| Crystal | Case | Functional | Remark | Bond length averaged over the stretching bonds [Å] |
|---|---|---|---|---|
| α-cristobalite SiO2(101) with 4.9 NH2 per nm² | band of the C-H stretch of CH3 bonded to N (mixed with the antisymmetric C-H stretch of CH3 bonded to C; the higher in wavenumber of 2 such; 2 modes per cell) at the reacting site after the step N-H* + Hf(NEtMe)4 → N-Hf(NEtMe)3* + HNEtMe, 1.6 nm² cell | rev-vdW-DF2 | one of several forms of this termination; the product may have lower forms | 1.101 |
| Si(100)-(2×1), with one H on each dimer atom | band of the antisymmetric C-H stretch of CH3 bonded to C (2 modes per cell) at the reacting site after the step Si-H* + Hf(NEtMe)4 → Si-NEtMe* + HfH(NEtMe)3, 1.2 nm² cell | GGA-PBEsol | the product may have lower forms | 1.103 |
| β-Si3N4(0001) with surface densities of 6.0 nm⁻² for NH2 and 6.0 nm⁻² for NH | band of the antisymmetric Si-N stretch of N bonded to Hf and two Si (one mode per cell) at the reacting site before the step N-HfCl3* + NH3 → N-HfCl2(NH2)* + HCl (earlier: HfCl4 binds at N-H and loses Cl as HCl), slab model with a cell area of 1.5 nm² | GGA-PBEsol | - | 1.708 |